First-principles data

orthorhombic RhRu6Ta5 (space group Immm, orthorhombic) | r²SCAN | absorptive part of the interband relative permittivity at 0.5 eV 55 | absorptive part of the interband relative permittivity at 0.75 eV 36 | absorptive part of the interband relative permittivity at 1 eV 30 | absorptive part of the interband relative permittivity at 1.25 eV 30 | absorptive part of the interband relative permittivity at 1.5 eV 25 | absorptive part of the interband relative permittivity at 2 eV 31
tetragonal KNi2S2 (space group I4/mmm, tetragonal) | r²SCAN | absorptive part of the interband relative permittivity at 3 eV 0.71 | absorptive part of the interband relative permittivity at 5 eV 6.6